Computed values

* cubic indium germanate: LAK (remark: doubtful: it includes the strain energy of another functional's geometry) enthalpy of formation -1.9 eV/atom
* manganese nickel palladium oxide MnNiPdO6 in P312, trigonal: r²SCAN+rVV10 enthalpy of formation -1.1 eV/atom
* titanium aluminum germanide TiAlGe in P-62m, hexagonal: HSE (remark: doubtful: it includes the strain energy of another functional's geometry) enthalpy of formation -0.3 eV/atom
* intermetallic Mg2NiAg in P4/mmm, tetragonal: HSE (remark: doubtful: it includes the strain energy of another functional's geometry) enthalpy of formation -0.2 eV/atom
* Ni6Au3Zn2Cu in C2/m: HSE (remark: doubtful: the cell isn't fully relaxed) enthalpy of formation -0.2 eV/atom
* Y2NiZnC in P4/mmm: r²SCAN+rVV10 enthalpy of formation -0.4 eV/atom
* Nb4Ta4SiGe3 in Amm2, orthorhombic: MACE-MPA-0 (machine-learned potential) enthalpy of formation -0.4 eV/atom
* SrCaTe2 in P4/mmm: PET-OMAD-S+D3(BJ) (machine-learned potential) enthalpy of formation -1.7 eV/atom
* intermetallic SrNiLiGa in R3m, rhombohedral: GGA-PBEsol enthalpy of formation -0.3 eV/atom
* ordered Ga0.8Al0.2Sb in Imm2, orthorhombic: LDA enthalpy of formation -0.1 eV/atom
* intermetallic ScInGaAl in Pmmm, orthorhombic: AM05 enthalpy of formation -0.4 eV/atom
* CaRhNiSn2 in I-4m2: r²SCAN enthalpy of formation -0.5 eV/atom